When BaCaSi4 (space group P-3m1) is calculated with LDA, the volume is 21.9 Å³ per atom.